compound & system & method & remark & centre energy of the second-lowest minority-spin Mn d band in the conduction band relative to Ev [eV] & lowest energy of the second-lowest minority-spin Mn-d-like band in the conduction band above the valence band maximum [eV] & top of the second-lowest minority-spin Mn d level in the conduction band above the valence band edge [eV] & filling of the second-lowest minority-spin Mn d level in the conduction band [%] & Mn projection of the second-lowest Mn d level in the minority-spin conduction band [%] \\
\hline
SiC (polytype 4H, P63mc) with 7.6×10²⁰ cm⁻³ of Mn impurities at 1.56% occupancy of the Si sublattice & periodic supercell, dopant charge state q = 0, k site next to 4 C, undoped r2SCAN cell parameters, site point group 3m, SOC not included & r²SCAN & not checked against measurements; another form is close in energy, and other methods may prefer it & 3.43 & 3.15 & 3.66 & 0.0 & 34 \\